DFT results

r2SCAN+rVV10 run on Ru(0001) surface with a 1/4 ML p(2×2) oxygen adlayer in hcp hollow sites, surface Ru atom (bonded to 9 Ru, and to Br of the adsorbate; 1.2 Å below the adsorbate-free surface's top heavy atom; one of 2 alike) beside intact adsorbed HfBr4, coverage 0.99 × 10¹⁴ cm⁻² (remark: partly dissociated, with a bond stretched by over 18%; a bond of the surface opens) finished: d_min(Ru–Ru) = 2.56 Å, maximum bond distance r_max(Ru–Ru) = 2.74 Å, length of the Ru-Br bond to the adsorbed species = 2.68 Å